Simulation summary

With DFT (PBEsol), we obtain for YScAl2N4 [Pmm2] an electron band mass of 0.34 m_e.
With rev-vdW-DF2, we obtain for SZO [Pnma, No. 62] (ε_[010] = -1.5%, uniaxial) an electron band mass of 0.66 m_e.
Calculations on cadmium(II) chloride [R3̄m, No. 166] with DFT (r2SCAN) yield an electron band mass of 0.38 m_e.
Calculations on Ca₄Nb₂O₉ [P3̄m1, No. 164] with DFT (r2SCAN) yield an electron band mass of 0.87 m_e.
With GFN1-xTB (tight binding), we obtain for WSeS [P-6m2] (+2.4% biaxial strain in the (0001) plane) (remark: doubtful: the result may have an error that comes from the set-up or the analysis) an electron band mass of 0.64 m_e.
With DFT (PBE), we obtain for Mg2Zn3O5 [Cm] an electron band mass of 0.26 m_e.
With GLLB-SC, we obtain for tantala [Pmmn, No. 59] an electron band mass of 0.56 m_e.
With DFT (PBE), we obtain for YSc₂GaN₄ [P4/mmm, No. 123] an electron band mass of 0.22 m_e.
With DFT (PBEsol), we obtain for Mg2TlAlCl8 [Cmmm] (at 0.5 GPa) an electron band mass of 0.55 m_e.
Calculations on Mn₂STe [Pm, No. 6] (ε_[100] = +0.75%, uniaxial) with DFT (PBE) (remark: doubtful: the gap is so narrow that the bands may be inverted) yield an electron band mass of 3.02 m_e.
Calculations on Sc3InAlN5 [R3m] (+3% biaxial strain in the (0001) plane) with DFT (r2SCAN) yield an electron band mass of 0.47 m_e.
Calculations on Mg₇PbSe₆Te₂ [Amm2, No. 38] with DFT (PBEsol) yield an electron band mass of 0.55 m_e.
Calculations on In₂GaAlO₆ [P6̄m2, No. 187] (+3% shear deformation between [0001] and [112̄0]) with DFT (PBE) yield an electron band mass of 0.22 m_e.
Calculations on magnesium metatitanate [R3̄, No. 148] (keeping the MnTiO₃ lattice) with RPBE (remark: doubtful) yield an electron band mass of 3.62 m_e.
With DFT (PBE), we obtain for cadmium sulphide [P6₃mc, No. 186] (+2.4% shear deformation between [112̄0] and [11̄00]) an electron band mass of 0.12 m_e. Measurements on unstrained CdS (wurtzite, P63mc) find an electron mass of 0.21 m_e (300 K).
With DFT (PBEsol), we obtain for selenium [P3₁21, No. 152] an electron band mass of 0.08 m_e.